crystal; case; functional; min. Zr–O bond length (ligand O) [Å]; longest bond length from Zr to the ligand's O [Å]; shortest Zr–OH bond length [Å]; max. zirconium–hydroxide bond length r(Zr–OH) [Å]; shortest Zr–Ow bond distance [Å]; longest Zr–OH2 bond length [Å]
[Zr(CO3)(OH)2(H2O)3] in water; "pentagonal bipyramidal, singlet, ligand bound by 2 O; ligand, in any protonation state: carbonate"; B3LYP-D4/C-PCM with no outer waters; 2.179; 2.185; 1.987; 2.022; 2.327; 2.335